DFT results

compound; space group; functional; remark; energy of mixing from BiCl3 and YCl3 in the Pm-3m structure [meV/atom]
cubic Y₃BiCl₁₂; Im3̄m; PBEsol; doubtful: the cell and its end members may not have kept one structure; 10.48